TASK run on oxygen vacancy with incorporated fluorine near the interface of amorphous SiO2 on amorphous InGaZnO4, model 2, 5.7 Å from interface 1 on the amorphous SiO2 side (remark: one site in one model; one charge is only metastable; the same calculation in HSE06 missed its lab check) finished: transition level above valence band of amorphous InGaZnO4 (+1/0) = 2.74 eV
TASK run on O-deficient site (V_O) with 2 Cl added, close to the a-Al2O3/a-InGaZnO4 interface, 0.2 Å from interface 1 on the amorphous InGaZnO4 side (remark: one site in one model; a metastable level in HSE06; the glass itself may hold the carrier; the same calculation in HSE06 missed its lab check) finished: transition level above valence band of amorphous InGaZnO4 (+2/+1) = 0.67 eV